Computed values

Compound; Space group; Case; Method; Remark; Result
β-Si3N4(0001) with surface densities of 6.0 nm⁻² OH and 6.0 nm⁻² NH, following replacement of 2.0 nm⁻² OH with Br; -; cell area 1.50 nm²; r2SCAN+rVV10; "from a provisional projection; the starting surface has a lower form"; "bond-averaged Br-Si ICOHP for added Br atoms with Si coordination number 1 -6.49 eV; mean Br-Si bond order (ICOBI) for added Br bonded to 1 Si 0.85"
Hf; #194; Ir substituting for Hf at the I2 intrinsic stacking fault on (0001); r²SCAN; "not checked against measurements; a lower structure may be missing"; "segregation energy at the site closest to the fault plane (negative = bound) -0.098 eV; E_seg at the most stable site near the fault, negative for binding -0.211 eV"
wurtzite AlN; -; missing N atom neighboring a Ge dopant on an Al site, charge +1, spin 1/2, about Cs symmetry, nucleus: N with 3 Al at 1.89 to 1.91 Å and 1 Ge at 1.93 Å, 1.93 Å from the atom with the most spin; HSE06; -; local p-channel spin population (PAW-sphere projection) 0.037 electrons
Sb2Te3; -; recoil event initiated on the tellurium sublattice, tetradymite, 6 × Sb coordination, 140-atom box at 0 K, r2SCAN+rVV10 equilibrium lattice, recoil about 3° off [10-10] and 36° off a bond, impact parameter 1.9 Å to the Sb atom 2.6 Å downstream; r2SCAN molecular dynamics; not checked against measurements; "excess energy of the relaxed damaged cell over the undamaged cell following a recoil of 10.9 eV 1.12 eV; excess energy of the relaxed damaged cell over the undamaged cell following a recoil of 11.9 eV 1.12 eV"